Computed values

MoTiN$_{2}$ in P$\bar{6}$m2
functional: DFT (PBEsol)
calculated density: 7.500 g/cm³
average nearest-neighbor distance: 2.125 Å
unit cell dimension a: 2.867 Å
c-axis lattice parameter: 5.346 Å
average Mo-site bond length (6 nearest neighbors): 2.123 Å

AlTaC2 in R-3m
functional: DFT (PBEsol)
calculated density: 9.331 g/cm³
average nearest-neighbor distance: 2.172 Å
unit cell dimension a: 3.097 Å
c-axis lattice parameter: 14.90 Å
average Al-site bond length (6 nearest neighbors): 2.167 Å

Ba$_{2}$CuO$_{2}$I in R$\bar{3}$m
functional: DFT (PBEsol)
calculated density: 5.127 g/cm³
average nearest-neighbor distance: 2.348 Å
unit cell dimension a: 4.291 Å
c-axis lattice parameter: 30.29 Å
average I-site bond length (6 nearest neighbors): 3.591 Å

half-Heusler ScNiSb, +2.4% uniaxial strain parallel to [001]
functional: DFT (PBEsol)
calculated density: 6.720 g/cm³
average nearest-neighbor distance: 2.626 Å
shortest Sb–neighbor distance in the first coordination shell: 2.626 Å
longest Sb–X distance (X = first-shell neighbor): 2.626 Å
average strain perpendicular to the loading direction: -0.525 %